* ZrW3O8 in Pm-3m: r2SCAN+U shear modulus 163 GPa, Young's modulus 411 GPa
* Cs4HfZnBi2Te2 in Pccm: DFT (r2SCAN) shear modulus 5 GPa, Young's modulus 14 GPa
* Si7N9 in P21/m: DFT (r2SCAN) shear modulus 95 GPa, Young's modulus 240 GPa
* SrNd3Te4 in Pm-3m: DFT-PBEsol shear modulus 26 GPa, Young's modulus 68 GPa